monoclinic S2Se2SnSr3 in Cm, monoclinic, start: r²SCAN, carriers: holes
functional: G₀W₀@r2SCAN, with spin-orbit coupling where it matters, averaged at 300 K, over all directions
average hole effective mass (G0W0): 0.20 m_e

monoclinic AlAs4Ga7Sb4 in Pm, monoclinic
functional: G₀W₀@r2SCAN, with spin-orbit coupling where it matters, averaged at 300 K, over all directions
average hole effective mass (G0W0): 0.20 m_e

orthorhombic AsGa2Sb in Pmn21, orthorhombic, start: r²SCAN, carriers: holes
functional: G₀W₀@r2SCAN, with spin-orbit coupling where it matters, averaged at 300 K, over all directions
average hole effective mass (G0W0): 0.20 m_e

Na3HTe in Pm-3m, start: r²SCAN, carriers: holes
functional: G₀W₀@r2SCAN, with spin-orbit coupling where it matters, averaged at 300 K
average hole effective mass (G0W0): 0.93 m_e

orthorhombic O2Sn in Pbcn, orthorhombic
functional: G₀W₀@r2SCAN, with spin-orbit coupling where it matters, averaged at 300 K, over all directions
average hole effective mass (G0W0): 2.65 m_e

rhombohedral CdInSbTe in R3m, rhombohedral, start: r²SCAN, carriers: holes
functional: G₀W₀@r2SCAN, with spin-orbit coupling where it matters, averaged at 300 K, over all directions
average hole effective mass (G0W0): 0.23 m_e

BiMgCdAlTe2 in P3m1, start: r²SCAN, carriers: holes
functional: G₀W₀@r2SCAN, with spin-orbit coupling where it matters, averaged at 300 K, over all directions
average hole effective mass (G0W0): 0.14 m_e

trigonal Al2AsGa4Sb5 in P3m1, trigonal, start: r²SCAN, carriers: holes
functional: G₀W₀@r2SCAN, with spin-orbit coupling where it matters, averaged at 300 K, over all directions
average hole effective mass (G0W0): 0.22 m_e

hexagonal AlGeO3 in P63/mcm, hexagonal, start: r²SCAN, carriers: holes
functional: G₀W₀@r2SCAN, with spin-orbit coupling where it matters, averaged at 300 K, over all directions
average hole effective mass (G0W0): 0.70 m_e

orthorhombic HfO4Ra2 in Pnma, orthorhombic
functional: G₀W₀@r2SCAN, with spin-orbit coupling where it matters, averaged at 300 K, over all directions
average hole effective mass (G0W0): 8.51 m_e

orthorhombic Pb2S2SeSr in Immm, orthorhombic, start: r²SCAN, carriers: holes
functional: G₀W₀@r2SCAN, with spin-orbit coupling where it matters, averaged at 300 K, over all directions
average hole effective mass (G0W0): 0.34 m_e

trigonal Se6Si2SnZr in P312, trigonal, start: r²SCAN, carriers: holes
functional: G₀W₀@r2SCAN, with spin-orbit coupling where it matters, averaged at 300 K, over all directions
average hole effective mass (G0W0): 0.78 m_e